Simulation summary

The (110) surface of Cd2Mn3O8 (C2/m) (15.1 Å film) was studied in HSE06 (remark: not the ground state), where its specific surface energy equals 1.10 J m-2.
Within HISS, a monoclinic Pd4AuIn(100) slab (C2/m) (film thickness 12.6 Å) (remark: doubtful: it includes the strain energy of another functional's geometry) is found to have a specific surface energy of 1.34 J m-2.
Within SevenNet-l3i5 (machine-learned potential), a monoclinic Ti2WMoC4(010) slab (C2/m) (film thickness 4.6 Å) is found to have a specific surface energy of 3.06 J m-2.
Within r2SCAN+SOC, an orthorhombic Ra2AuO3(001) slab (Immm) (film thickness 20.1 Å) (remark: doubtful) is found to have a specific surface energy of 0.52 J m-2.
Within MACE-MPA-0 (machine-learned potential), an orthorhombic FeCo4Pt5(110) slab (Pmmm) (film thickness 4.3 Å) is found to have a specific surface energy of 1.76 J m-2.
a trigonal Ta3W2Mo(11-20) slab (P3m1) (film thickness 9.1 Å) was studied in PBEsol, where its specific surface energy equals 2.99 J m-2.
an orthorhombic CsGaH4(100) slab (Pnma) (film thickness 14.8 Å) was studied in PBEsol+SOC (remark: doubtful: it includes the strain energy of another functional's geometry), where its specific surface energy equals 0.14 J m-2.
Within HSE06, a trigonal InGaAlAs3(11-20) slab (P3m1) (film thickness 10.3 Å) is found to have a specific surface energy of 0.62 J m-2.
a rhombohedral RbEuS2(11-20) slab (R-3m) (film thickness 8.3 Å) was studied in HSE06 (remark: doubtful: it includes the strain energy of another functional's geometry), where its specific surface energy equals 0.59 J m-2.
a tetragonal KHI2(100) slab (I4/mcm) (film thickness 3.9 Å) was studied in PBEsol, where its specific surface energy equals 0.12 J m-2.
a hexagonal Nb2Mn3Al(10-10) slab (P63/mmc) (film thickness 4.2 Å) was studied in PBEsol, where its specific surface energy equals 3.19 J m-2.
a monoclinic K2SrZn2S4(010) slab (C2/m) (film thickness 8.0 Å) was studied in PBEsol, where its specific surface energy equals 0.59 J m-2.
Within PET-MAD-S 1.6+D3(BJ) (machine-learned potential), a fluorite-type RaF2(111) slab (film thickness 11.0 Å) is found to have a specific surface energy of 0.45 J m-2.
a ThCr2Si2-type TbFe2Ge2(100) slab (film thickness 7.9 Å) was studied in BEEF-vdW (remark: doubtful: it includes the strain energy of another functional's geometry), where its specific surface energy equals 1.48 J m-2.
Within r2SCAN+SOC, a trigonal CaAu2AgAl2(11-20) slab (P-3m1) (film thickness 11.1 Å) (remark: doubtful: it includes the strain energy of another functional's geometry) is found to have a specific surface energy of 1.08 J m-2.
Within PBEsol, an orthorhombic NaNiO2(100) slab (Pmmn) (film thickness 4.2 Å) (remark: doubtful) is found to have a specific surface energy of 2.14 J m-2.
an orthorhombic UReB4(010) slab (Cmmm) (film thickness 4.6 Å) was studied in SevenNet-0 (machine-learned potential), where its specific surface energy equals 2.04 J m-2.
Within BLYP, a β-ZrSi(100) slab (Cmcm) (film thickness 11.2 Å) (remark: doubtful: it includes the strain energy of another functional's geometry) is found to have a specific surface energy of 1.75 J m-2.
Within PBEsol, the (110) surface of CoAgAl2 (Fm-3m) (6.4 Å film) is found to have a specific surface energy of 1.28 J m-2.
Within PBEsol, a rhombohedral In5NP4(11-20) slab (R3m) (film thickness 6.1 Å) is found to have a specific surface energy of 0.67 J m-2.
The (11-20) surface of Hf2ZrTiN4 (R-3m) (6.3 Å film) was studied in rev-vdW-DF2 (remark: doubtful: it includes the strain energy of another functional's geometry), where its specific surface energy equals 3.10 J m-2.
Within PBEsol, a monoclinic Ni3Cu4(001) slab (C2/m) (film thickness 5.2 Å) is found to have a specific surface energy of 2.25 J m-2.
Within PET-OMAD-S (machine-learned potential), a monoclinic Hf2Ti3Ge4(100) slab (P21/c) (film thickness 12.9 Å) is found to have a specific surface energy of 1.78 J m-2.
Within HSE06, a tetragonal MgHfZn(100) slab (P4/nmm) (film thickness 6.4 Å) (remark: doubtful: it includes the strain energy of another functional's geometry) is found to have a specific surface energy of 1.44 J m-2.